First-principles data

[r2SCAN meta-GGA] monoclinic Au2CuNi3Sn2 (Pm): shortest Cu–X distance (X in the first shell) = 2.594 Å, distance from copper to the furthest atom in its first coordination sphere = 2.987 Å